Simulation summary

formula & case & functional & remark & ΔE$_{sol}$ per atom from H$_{2}$(g) at the lowest-energy site [eV] \\
\hline
additional H atom in a-Cu$_{60}$Zr$_{40}$ & in one cell, at the most stable site, with nearby atoms Zr 2.03, Zr 2.05, Zr 2.10, Zr 2.10 Å away, without zero-point energy & PBEsol on rescaled r²SCAN geometries & the same calculation in r2SCAN missed its lab check on diffusion barriers; a learned potential made the glass & -0.94 \\